Computed values

When V_C near the SiO2/4H-SiC(1-100) interface (1.2 Å inside the 4H-SiC as measured from interface 2, site with 4 bonds to Si) is calculated with r²SCAN (remark: one site in one model; the carrier is trapped on other atoms nearby; involves a charge that breaks a bond of the interface's own; the same calculation in HSE06 missed its lab check), the effective correlation energy U_eff at charge state -1 is -0.10 eV.

When aqueous-phase scission of the silicon–oxygen bond in SiF3-OSi(OH)3 (a molecular model for SiO2) by the F⁻ ion (4 additional explicit water molecules, 1 M etchant, associative mechanism) is calculated with ωB97M-V/SMD//B3LYP-D4 (remark: this method missed its lab check), the Gibbs energy of activation at 25 °C taken as the largest increase from the reactants or any preceding minimum is 40.0 kJ mol⁻¹ and the lg(k/s⁻¹) per bond from Eyring theory at 25 °C and c(etchant) = 1 mol/L is 5.8.

When a defect pair of B-site Al and B-site Be in hexagonal BN (at the measured lattice, charge 0, spin 1/2, about C1 symmetry, nucleus: N with 1 B at 1.41 Å, 1 Be at 1.59 Å and 1 Al at 1.79 Å, with the most spin) is calculated with DD-PBE0 on HSE06 geometries, the ¹⁴N isotropic hyperfine coupling constant is 20.2 MHz, the ¹⁴N anisotropic hyperfine constant b (A∥ = a + 2b) is 35.5 MHz, the ¹⁴N quadrupole coupling constant e²qQ/h is 5.35 MHz and the ∫(ρ↑ − ρ↓) dV over the atom's Voronoi cell is 0.714 electrons.

We ran HSE06-D3(BJ)//r²SCAN+rVV10 on the etch step *InBr + HBr(g) → *InBr-Br + H (on 1 O), where Br is shared with In (HBr splitting its H-Br bond; once the site has reacted with 1 HBr) on clean (111) face of In2O3 in the bixbyite structure (1.78 nm² slab model) (remark: not checked against measurements; other bonds change too; the product isn't quite the equation's) and found that its ΔE_rxn from isolated reactants to product is -2.40 eV.

We ran rev-vdW-DF2 on an ordered monolayer of the carboxylic acid C5H10O2 (R-COOH → RCOO* + ½ H2, R = butyl) on bare RuAl(110) (3.99 molecules per nm², 1 per cell) (remark: this kind of calculation missed its lab check; r2SCAN+rVV10's magnetism here may be an artefact; such changes were mostly too negative) and found that its overlayer-induced change in work function ΔW is -1.13 eV.

When an O atom (neighbours Zn at 1.98 Å (which has 4 O), Zn at 2.00 Å (5 O), Zn at 2.08 Å (4 O), In at 2.18 Å (5 O); 2.71 Å from the defect) at an O vacancy (charge +2; the missing O was bonded to 2 In and 1 Zn; nearest metals Zn at 2.3 Å, In at 2.3 Å, In at 2.8 Å, In at 3.1 Å and In at 3.2 Å) in amorphous indium gallium zinc oxide with an atomic ratio of In:Ga:Zn = 2:1:3 is calculated with r²SCAN ΔSCF (remark: not checked against measurements; a learned potential made the glass; without the cell's charged background, about 0.2 eV higher per unit of positive charge), the core-electron binding energy shift ΔCEBE of O 1s from the O mean in the defect-free film is -0.18 eV.

When a free-standing 0.76 nm thick (111) film of CoSi [P213, No. 198] (F-covered top face (3 atoms per nm², ordered), Co termination cut 0.71 Å above the next Si layer, opposite face unlike it, 12 atomic planes) is calculated with RPBE on rescaled r²SCAN geometries (remark: functionals differ widely on its moments), the maximum magnetic moment per atomic site is 0.72 μ_B, the minimum local magnetic moment (negative if antiparallel to the largest) is -0.38 μ_B and the signed sum of atomic magnetic moments in the 25-atom cell is 4.22 μ_B.

We ran PBEsol on r²SCAN+rVV10 geometries on a freestanding ZrO2 membrane with (101) faces and 8 cation layers, derived from the polar oIII polymorph (Pca2_1) (spontaneous polarization along c, positive termination gains 1 F⁻ and negative termination has 1 O swapped for F, both per 37 Å²) (remark: not checked against measurements; the bare film is only metastable) and found that its reaction energy ΔEr of the bare film with HF, releasing H2O, per pair of charges placed on the faces (negative if exothermic) is -3.848 eV.

We ran ωB97M-V with measured sublimation enthalpies and rev-vdW-DF2's formation energy of the solid on the reaction Co(tmeda)Cl2(g) + 3 AlH(CH3)2(g) → CoAl(s) + 2 AlH(CH3)Cl(g) + 4 C2H4(g) + 2 HCN(g) + 11/2 H2(g) (tmeda: tetramethylethylenediamine) (remark: this method missed its lab check) and found that its reaction enthalpy at 298 K is 3.83 eV.

When an Al atom (bonded to 3 O at 1.75 to 1.77 Å and 1 H at 1.75 Å; bonded to the added H; 0.5 Å into the amorphous Al2O3 from the interface) at an O vacancy with added H (charge +1; 0.9 Å into the amorphous Al2O3 from the interface) in a stack of non-crystalline Al2O3 on the (-201) plane of beta-phase Ga2O3 is calculated with PBEsol ΔSCF on HSE06 geometries (remark: atoms' shifts narrowly missed their lab check; one small model of the interface; the glass has partly ordered; the frozen core made Al's shifts 12% off in test molecules), the Al 2p CLS vs. mean BE inside defect-free a-Al2O3 is 0.62 eV, the aluminum 2p chemical shift excluding final-state screening, referred to the average photoemission line inside the amorphous Al2O3 film without the defect is 0.92 eV and the final-state contribution to the Al 2p core-level shift relative to the mean line inside defect-free amorphous Al2O3 is -0.30 eV.

We ran TASK on r²SCAN geometries on In-doped GaN (P63mc, 6.25% of Ga sites substituted, 2.7×10²¹ cm⁻³) (neutral dopants in a periodic supercell, undoped r2SCAN lattice parameters, without SOC) (remark: not checked against measurements) and found that its v_doped/v_undoped (conduction band velocity, supercell folding corrected, at the filling level for one electron per dopant) is 0.98, its Bloch character of the unfolded conduction band at the filling level for one electron per dopant atom is 96 %, its In-projected weight of the conduction band at the EF expected for one electron per dopant is 5.4 % and its conduction-band character from the original atom on the dopant site before substitution, at the one-electron-per-dopant Fermi level is 2.3 %.

We ran RPBE//r²SCAN+rVV10 on the reaction I* + H* → HI(g) (recombinative desorption) at two top atoms that face each other across a trough (Ge-I and Ge-H) on H/Si(110) surface, H-covered everywhere but the reaction site (lateral cell area of 1.25 nm²) (remark: not checked against measurements) and found that its ΔE to the non-interacting products (reaction energy) is 2.00 eV.

When a wurtzite-phase AlN (0001) layer between two grounded Ti-terminated TiN (111) contacts (8 cation planes thick, rock-salt TiN strained to fit the film, abrupt single-domain model, with 1/3 N added for each outermost cation at its top interface) is calculated with PBEsol on r²SCAN+rVV10 geometries (remark: not checked against measurements), the Δ[(φn,top + φn,bottom)/2] between polarization states (up − down) is -0.11 eV and the energy difference between polarization states (up minus down) is -1.68 J/m^2.

We ran HSE06 ΔSCF on r²SCAN geometries on an In atom (neighbours O at 2.04, 2.04, 2.07, 2.33 and 2.48 Å; nearest metal In at 3.25 Å; 2.59 Å from the defect) at an O vacancy (charge +2; the missing O was bonded to 4 In; nearest metals In at 2.0 Å, In at 2.6 Å, In at 2.6 Å, In at 2.7 Å and In at 3.6 Å) in amorphous indium gallium zinc oxide with an atomic ratio of In:Ga:Zn = 4:1:1 (remark: not checked against measurements; a learned potential made the glass; includes a lasting rearrangement of the glass; without the cell's charged background, about 0.2 eV higher per unit of positive charge) and found that its core-electron binding energy shift ΔCEBE of In 3d from the In mean in the defect-free film is 0.50 eV.

When the removal of one surface atom as NbH(g) on H-covered NbN(100) at a coverage of 15.5 H atoms/nm², starting from the clean surface (A = 0.78 nm² per surface cell) is calculated with RPBE//r²SCAN+rVV10 (remark: not checked against measurements; a rebuilt layer, which a real surface needn't reach; an upper bound), the E_rem, lowest value among the sites found, any ligands sourced from the surface is 7.39 eV.

When the gas-phase abstraction Ru(CH2CHCHCH2)(PhEt) + F → Ru(cyclo[C(CHCH3)CHCHCHCHCH])(CH2CHCHCH2) + HF (PhEt: ethylbenzene) is calculated with ωB97X-D3(BJ), the Ru Hirshfeld charge (first product) is 0.33 e, the newly formed F–H bond distance in product 2 is 0.93 Å, the F-H Mayer BO (bond formed, product 2) is 0.97 and the Hirshfeld charge on F in the second product is -0.22 e.